formula & symmetry & functional & volume after relaxation with a machine-learning interatomic potential instead of DFT [Å3/atom] & formation energy from a machine-learning potential on its own relaxed structure without DFT relaxation [eV per atom] & ML-potential decomposition energy (negative if stable, structure relaxed by the potential and not by DFT) [meV/atom] \\
\hline
hexagonal ScNi$_2$Al$_2$Si & P6$_3$/mmc & a learned potential, on a structure that the potential relaxed and DFT didn't & 14.10 & -0.559 & 177 \\
rhombohedral Mg$_2$BN$_2$F & R$\bar{3}$m & a learned potential, on a structure that the potential relaxed and DFT didn't & 12.99 & -1.738 & 58 \\
monoclinic Pt$_2$ZrSe$_4$ & C2/m & a learned potential, on a structure that the potential relaxed and DFT didn't & 21.32 & -0.714 & 152 \\
BiSc3Te6 & Cm & a learned potential, on a structure that the potential relaxed and DFT didn't & 31.16 & -1.086 & 21 \\